Experiment gives unstrained SiC (6H, P63mc) an electron mass of 0.69 m_e. Calculations on 6H-SiC (space group P63mc) (+1% uniaxial strain along [11-20]) with AM05 (remark: doubtful: the k-points may have missed a band edge, or a crossing of bands) yield an electron effective mass of 0.49 m_e. With GGA-PBEsol, we obtain for Ge3Si3N8 (space group Pm, monoclinic) (+2.25% equibiaxial strain in (001), other strain components zero) an electron effective mass of 0.35 m_e. Calculations on a free-standing 2D crystal of PbSnO2 (under an in-plane biaxial strain of +3.2%) with LDA yield an electron effective mass of 0.50 m_e. Calculations on ZrTiO4 (space group P-4m2, tetragonal) (P = 8 GPa) with mBJ (remark: doubtful) yield an electron effective mass of 1.81 m_e.